Crystal, Space group, System, Method, Remark, Result
Hf2TlC, P63/mmc, +1.5% uniaxial strain along [0001], r2SCAN meta-GGA, -, "near-Fermi-level density of states (DOS, window half-width ≈ 0.2 eV) 0.227 states/eV per atom; strain energy per atom 2.594 meV atom⁻¹; σ_uniaxial (tensile > 0) 3.274 GPa"
FeCoAl2, P4/mmm, P4/mmm order with 33% unlike pairs, r2SCAN+rVV10, doubtful, mean atomic volume 11.5 Å³ per atom
SrCaMg4Al4N8, P1, +1.5% biaxial strain in the (001) plane, HSE06 hybrid DFT, -, theoretical minimum direct band gap 3.580 eV; strain energy per atom 4.503 meV atom⁻¹; mean in-plane stress (negative in compression) 4.032 GPa
In3GaTe4, Pmmm, "-2.4% uniaxial strain along [010], other dimensions held", r2SCAN meta-GGA, -, "near-Fermi-level density of states (DOS, window half-width ≈ 0.2 eV) 0.408 states/eV per atom; strain energy per atom 4.975 meV atom⁻¹; σ_uniaxial (tensile > 0) -2.397 GPa"
TaZnAl2, I-4m2, -, WC, -, mean atomic volume 15.4 Å³ per atom
MgZnBiSbN4, Pc, +2% biaxial strain in the (001) plane, mTASK, -, theoretical band-gap energy 1.76 eV
InGa6Sb5As2, R3m, -, MACE-MPA-0 (machine-learned potential), -, lowest zone-center optical phonon frequency (negative if imaginary) 24.70 cm⁻¹
Ba5Sb2OSe, P4/mmm, -, TPSSh, -, theoretical minimum direct band gap 1.098 eV; median optical transition energy 4.143 eV
ReSSe, P63mc, -, optB88-vdW, doubtful: it includes the strain energy of another functional's geometry, E_form -0.26 eV/atom
CsOsF6, R-3m, -0.5% uniaxial strain along [1-100], OFR2, -, magnetic moment per atom 0.38 Bohr magnetons per atom
LaCrC2, Amm2, at 8 GPa, PBEsol+SOC, "doubtful: the average over energy may be far from the value at the Fermi level itself, and can even change the other way", "near-Fermi-level density of states (DOS, window half-width ≈ 0.2 eV) 0.398 states/eV per atom"
C2H6O6, P21/c, at 1.5 GPa, DD-RSH-CAM, -, theoretical band-gap energy 8.50 eV
PbVNO2, P4/mmm, on the lattice of PbTaNO2, r2SCAN meta-GGA, -, "near-Fermi-level density of states (DOS, window half-width ≈ 0.2 eV) 0.291 states/eV per atom; highest spin moment of any atom 0.767 μB"
ThCu2Sb2, P-3m1, +1.5% biaxial strain in the (0001) plane, HSE06 hybrid DFT, -, "near-Fermi-level density of states (DOS, window half-width ≈ 0.2 eV) 0.069 states/eV per atom"
Zr8OsRu, P-1, -1.6% uniaxial strain along [001], HSE06 hybrid DFT, -, mean atomic volume 20.6 Å³ per atom
La3Co7Pd2, R-3m, -, optB88-vdW, -, "near-Fermi-level density of states (DOS, window half-width ≈ 0.4 eV) 1.205 states/eV per atom; electron spin polarization in an energy window around EF -57.93 %; highest spin moment of any atom 1.246 μB"